| Compound | Space group | System | Method | Remark | Volume [Å³ per atom] |
|---|---|---|---|---|---|
| hafnium titanium germanide (HfTiGe) | I4/mmm | - | MS-PBEl | - | 18 |
| CoAs2O6 | P-31m | - | PET-OMat-S (machine-learned potential) | not the ground state | 10 |
| Sr2PdCu intermetallic | R3m | - | r²SCAN | - | 32 |
| MgSc2Zr intermetallic | P4/mmm | - | r²SCAN | - | 24 |
| scandium indium lead chloride (ScInPbCl6) | P312 | - | HSE | - | 33 |
| scandium gallium aluminum nitride (ScGaAl2N4) | P-42m | under biaxial strain of +1.5% in the (001) plane | r2SCAN+rVV10 | - | 12 |
| KBC | P-6m2 | - | GGA-PBEsol | - | 11 |
| Nb2VMn3 intermetallic | P4/mmm | - | GGA-PBEsol | - | 13 |
| Y6SnSiC2 | Fm-3m | - | r²SCAN | - | 23 |
| PtAu4 intermetallic | I4/m | under biaxial strain of -0.75% in the (100) plane | HSE | - | 17 |
| In5P2Sb3 | I-4m2 | - | LDA | - | 30 |
| cesium rubidium potassium bromide (CsRbK2Br4) | P2/m | - | GGA-PBEsol | - | 39 |